{"formula": "YIn₃S₆", "sg": "P2₁/m", "case": "antisite indium on the yttrium sublattice (In(Y))", "xc": "DFT-HSE06", "transition level ε(+2/0) measured from the VBM [eV]": 0.80, "transition level ε(+2/0) measured down from the CBM [eV]": 1.18, "transition level ε(0/-1) measured from the VBM [eV]": 1.42, "transition level ε(0/-1) measured down from the CBM [eV]": 0.56, "transition level ε(-1/-2) measured from the VBM [eV]": 1.60, "transition level ε(-1/-2) measured down from the CBM [eV]": 0.38}
{"formula": "PbSnTe₂", "sg": "R3̄m", "case": "(101̄1) surface, a half layer of Pb termination above Te, from the bulk band edges", "xc": "DFT-HSE06", "ionisation energy [eV]": 4.29}